halite-type Ga0.75Sc0.25N with lutetium replacing 16.7% of the host cations (0 GPa, Ga28Sc12Lu8N48 quasirandom supercell, single configuration) was studied in LDA (remark: the same calculation in r2SCAN+rVV10 missed its lab check), where its energy relative to the wurtzite-type (B4) structure equals 233.1 meV per formula unit.
halite-type AlN with indium replacing 16.7% of the host cations (0 GPa, Al40In8N48 quasirandom supercell, single configuration) was studied in LDA (remark: the same calculation in r2SCAN+rVV10 missed its lab check), where its energy relative to the wurtzite-type (B4) structure equals 342.2 meV per formula unit.
Within HSE06 on r²SCAN+rVV10 geometries, halite-type Al0.67Sc0.33N with lutetium replacing 2.08% of the host cations (0 GPa, Al31Sc16LuN48 quasirandom supercell, single configuration) (remark: the same calculation in r2SCAN+rVV10 missed its lab check) is found to have an energy relative to the wurtzite-type (B4) structure of 112.4 meV per formula unit.
zinc-doped cubic rocksalt Al0.75Sc0.25N (12.5% of cation sites) with a compensating nitrogen deficiency of 4.17% of the N sites (0 GPa, Al30Sc12Zn6N46 quasirandom supercell, single configuration) was studied in r2SCAN (remark: the same calculation in r2SCAN+rVV10 missed its lab check), where its energy relative to the wurtzite-type (B4) structure equals 154.1 meV per formula unit.
Within LDA, B3-type GaN with Gd at 25% cation-site occupancy (0 GPa, Ga36Gd12N48 quasirandom supercell, single configuration) (remark: not checked against measurements) is found to have an energy relative to the wurtzite-type (B4) structure of 69.3 meV per formula unit.
Within HSE06 on r²SCAN+rVV10 geometries, B3-type Al0.75Sc0.25N with Y at 16.7% cation-site occupancy (0 GPa, Al28Sc12Y8N48 quasirandom supercell, single configuration) (remark: not checked against measurements) is found to have an energy relative to the wurtzite-type (B4) structure of 131.4 meV per formula unit.
(Ca, Hf) co-doped layered hexagonal Al0.67Sc0.33N with 2.08% Ca and 2.08% Hf on the cation sites, layers held flat (0 GPa, Al30Sc16HfCaN48 quasirandom supercell, single configuration) was studied in PBEsol (remark: not checked against measurements), where its energy relative to the wurtzite-type (B4) structure equals 36.5 meV per formula unit.
Within PBEsol, (Zn, O)-codoped rock-salt Al0.75Sc0.25N with 2.08% of the cations replaced by Zn and 2.08% of the anions by O (0 GPa, Al35Sc12ZnN47O quasirandom supercell, single configuration) (remark: the same calculation in r2SCAN+rVV10 missed its lab check) is found to have an energy relative to the wurtzite-type (B4) structure of 85.3 meV per formula unit.
(Zn, Ta) co-doped layered hexagonal GaN with 33.3% Zn and 16.7% Ta on the cation sites, layers held flat (0 GPa, Ga24Zn16Ta8N48 quasirandom supercell, single configuration) was studied in r²SCAN+rVV10 (remark: not checked against measurements), where its energy relative to the wurtzite-type (B4) structure equals 209.5 meV per formula unit.
Within LDA, GaN in the NaCl (B1) structure containing 12.5% magnesium and 12.5% silicon on the metal sites (0 GPa, Ga36Mg6Si6N48 quasirandom supercell, single configuration) (remark: the same calculation in r2SCAN+rVV10 missed its lab check) is found to have an energy relative to the wurtzite-type (B4) structure of 673.6 meV per formula unit.
Within HSE06 on r²SCAN+rVV10 geometries, halite-type GaN with erbium replacing 41.7% of the host cations (0 GPa, Ga28Er20N48 quasirandom supercell, single configuration) (remark: the same calculation in r2SCAN+rVV10 missed its lab check) is found to have an energy relative to the wurtzite-type (B4) structure of 358.8 meV per formula unit.
Within LDA, halite-type AlN with gadolinium replacing 8.33% of the host cations (0 GPa, Al44Gd4N48 quasirandom supercell, single configuration) (remark: the same calculation in r2SCAN+rVV10 missed its lab check) is found to have an energy relative to the wurtzite-type (B4) structure of 267.4 meV per formula unit.
Within PBEsol, B3-type GaN with Y at 33.3% cation-site occupancy (0 GPa, Ga32Y16N48 quasirandom supercell, single configuration) (remark: not checked against measurements) is found to have an energy relative to the wurtzite-type (B4) structure of 67.5 meV per formula unit.
Within PBEsol, zinc blende GaN with As on 8.33% of the anion sites (variable-cell relaxation to zero stress, Ga48N44As4 supercell) (remark: not checked against measurements) is found to have an energy relative to the wurtzite-type (B4) structure of 7.8 meV per formula unit.
Within HSE06 on r²SCAN+rVV10 geometries, zinc blende Al0.75Sc0.25N with La on 2.08% of the cation sites (stress-free, one quasi-random Al35Sc12LaN48 cell) (remark: not checked against measurements) is found to have an energy relative to the wurtzite-type (B4) structure of 113.2 meV per formula unit.
Within HSE06 on r²SCAN+rVV10 geometries, B3-type AlN with B at 4.17% cation-site occupancy (0 GPa, Al46B2N48 quasirandom supercell, single configuration) (remark: not checked against measurements) is found to have an energy relative to the wurtzite-type (B4) structure of 50.4 meV per formula unit.
h-BN-like ZnO with 4.17% Sc and 2.08% compensating vacancies on the cation sublattice, constrained to be planar (0 GPa, Zn45Sc2O48 quasirandom supercell, single configuration) was studied in r2SCAN (remark: not checked against measurements), where its energy relative to the wurtzite-type (B4) structure equals 88.0 meV per formula unit.
Within r²SCAN+rVV10, zb-Al0.75Sc0.25N:Hf with Hf on 6.25% of cation sites and compensating cation vacancies on 2.08% (0 GPa, Al32Sc12Hf3N48 quasirandom supercell, single configuration) (remark: not checked against measurements) is found to have an energy relative to the wurtzite-type (B4) structure of 136.8 meV per formula unit.
zinc blende AlN with Mg on 8.33% of the cation sites and O on 8.33% of the anion sites (stress-free, one quasi-random Al44Mg4N44O4 cell) was studied in HSE06 on r²SCAN+rVV10 geometries (remark: not checked against measurements), where its energy relative to the wurtzite-type (B4) structure equals 47.5 meV per formula unit.
Within r2SCAN, halite-type AlN with erbium replacing 8.33% of the host cations (0 GPa, Al44Er4N48 quasirandom supercell, single configuration) (remark: the same calculation in r2SCAN+rVV10 missed its lab check) is found to have an energy relative to the wurtzite-type (B4) structure of 375.5 meV per formula unit.
Within r²SCAN+rVV10, Al0.67Sc0.33N, layered hexagonal, buckling suppressed by constraint, La dopant on 12.5% of cation sites (0 GPa, Al26Sc16La6N48 quasirandom supercell, single configuration) (remark: not checked against measurements) is found to have an energy relative to the wurtzite-type (B4) structure of 131.8 meV per formula unit.
Within r²SCAN+rVV10, B3-type AlN with In at 25% cation-site occupancy (0 GPa, Al36In12N48 quasirandom supercell, single configuration) (remark: not checked against measurements) is found to have an energy relative to the wurtzite-type (B4) structure of 37.1 meV per formula unit.
halite-type AlN with chromium replacing 33.3% of the host cations (0 GPa, Al32Cr16N48 quasirandom supercell, single configuration) was studied in r2SCAN (remark: the same calculation in r2SCAN+rVV10 missed its lab check; a structure has almost no gap, so the k-mesh may be too coarse; an electronic state is unsure; sensitive to the k-mesh or electronic state), where its energy relative to the wurtzite-type (B4) structure equals -85.2 meV per formula unit.
B3-type ZnO with Ca at 4.17% cation-site occupancy (0 GPa, Zn46Ca2O48 quasirandom supercell, single configuration) was studied in PBEsol (remark: not checked against measurements), where its energy relative to the wurtzite-type (B4) structure equals 16.2 meV per formula unit.
Within r²SCAN+rVV10, zb-Al0.75Sc0.25N:Zr with Zr on 6.25% of cation sites and compensating cation vacancies on 2.08% (0 GPa, Al32Sc12Zr3N48 quasirandom supercell, single configuration) (remark: not checked against measurements) is found to have an energy relative to the wurtzite-type (B4) structure of 137.7 meV per formula unit.
zinc blende GaN with O on 12.5% of the anion sites and compensating vacancies on 4.17% of the cation sites (stress-free, Ga46N42O6 cell) was studied in PBEsol (remark: not checked against measurements), where its energy relative to the wurtzite-type (B4) structure equals 21.0 meV per formula unit.
Within LDA, GaN in the NaCl (B1) structure containing 16.7% calcium and 8.33% tantalum on the metal sites (0 GPa, Ga36Ca8Ta4N48 quasirandom supercell, single configuration) (remark: the same calculation in r2SCAN+rVV10 missed its lab check) is found to have an energy relative to the wurtzite-type (B4) structure of 431.0 meV per formula unit.
Within r²SCAN+rVV10, halite-type Al0.83Sc0.17N with gallium replacing 33.3% of the host cations (0 GPa, Al24Ga16Sc8N48 quasirandom supercell, single configuration) (remark: this method missed its lab check) is found to have an energy relative to the wurtzite-type (B4) structure of 386.7 meV per formula unit.
rock salt Al0.75Sc0.25N with La on 8.33% of the cation sites (stress-free, one quasi-random Al32Sc12La4N48 cell) was studied in PBEsol (remark: the same calculation in r2SCAN+rVV10 missed its lab check), where its energy relative to the wurtzite-type (B4) structure equals 199.0 meV per formula unit.
Al0.83Sc0.17N, layered hexagonal, buckling suppressed by constraint, Gd dopant on 2.08% of cation sites (0 GPa, Al39Sc8GdN48 quasirandom supercell, single configuration) was studied in PBEsol (remark: not checked against measurements), where its energy relative to the wurtzite-type (B4) structure equals 113.5 meV per formula unit.
Within r2SCAN, halite-type Al0.83Sc0.17N with indium replacing 8.33% of the host cations (0 GPa, Al36Sc8In4N48 quasirandom supercell, single configuration) (remark: the same calculation in r2SCAN+rVV10 missed its lab check) is found to have an energy relative to the wurtzite-type (B4) structure of 317.6 meV per formula unit.
(Zn, Ta) co-doped layered hexagonal AlN with 25% Zn and 12.5% Ta on the cation sites, layers held flat (0 GPa, Al30Zn12Ta6N48 quasirandom supercell, single configuration) was studied in r²SCAN+rVV10 (remark: not checked against measurements), where its energy relative to the wurtzite-type (B4) structure equals 161.6 meV per formula unit.